Calculated properties

[DFT (LDA)] tetragonal Ca-Mg-Sn compound CaMg4Sn3 (P4/mmm), Cd-on-Mg substitution (Cd_Mg), 6.25% Cd: near-Fermi-level density of states (DOS, window half-width ≈ 0.4 eV) = 0.253 states/eV per atom